DFT results

crystal & symmetry & case & theory & remark & result \\
\hline
monoclinic LiCdInSe3 & No. 8 & P-for-Se substitution (PSe) (next to 1 Cd, 2 In and 1 Li), site fraction 1/18 & r2SCAN+D3(BJ) & - & substitution energy 2.4 eV \\
tetragonal MgLaSb2 & No. 129 & neutral Sb vacancy (VSb) (4-fold site), 32-atom simulation cell, with respect to the elemental phases & HSE06 hybrid DFT & doubtful: it includes the strain energy of another functional's geometry & defect formation energy 2.9 eV \\
Si6CGe5 & C222 & Al substituting for Si (next to 1 C), 1 in 12 & TM & doubtful: it includes the strain energy of another functional's geometry & substitution energy 0.1 eV \\
Co6AlSi & P4/mmm & neutral Co vacancy (next to 8 Co and 4 Si), 32-atom cell & DFT (PBEsol) & - & density of states within about 0.4 eV of the Fermi level 1.285 states/eV per atom; spin polarisation near the Fermi level -56.22 %; net spin moment of the cell 24.55 μB; largest spin moment on one atom 1.615 μB \\
cubic Sn6SiO8 & No. 216 & Se-for-Sn substitution (SeSn), 8.33% Se-doped & DD-r2SCANH & doubtful: the cell's symmetry or starting geometry may have kept it from a lower structure & computed widest gap near the Fermi level 2.445 eV; computed gap between filled and empty levels 2.445 eV \\
In4Te2SeS & R3m & - & r2SCAN+D3(BJ) & - & lattice constant a 4.146 Å; lattice constant c 51.12 Å \\
tetragonal Nb4NiAs & No. 124 & - & AM05 & - & density of states within about 0.4 eV of the Fermi level 0.883 states/eV per atom \\
Zr3O & - & (10-10) thin film, about 8 Å thick, with nitrogen in place of the outermost oxygen & HSE06 hybrid DFT & doubtful: this k-mesh is coarse for a metal & work function 3.0 eV \\
monoclinic Zr5TaRu8Ga2 & No. 10 & - & HSE06 hybrid DFT & - & computed band gap 0.0 eV \\
triclinic Pb8S5Se3 & No. 2 & neutral Se-on-Pb antisite (SePb) (site 4 of 4), 32-atom simulation cell, with respect to the elemental phases & r2SCAN meta-GGA & - & defect formation energy 2.5 eV \\
rhombohedral Cr2C & No. 166 & - & r2SCAN meta-GGA & - & density of states within about 0.4 eV of the Fermi level 0.839 states/eV per atom \\
tetragonal MgAuCu2(100) surface & No. 139 & t_film = 3.9 Å & r2SCAN+SOC & - & density of states within about 0.2 eV of the Fermi level 0.427 states/eV per atom \\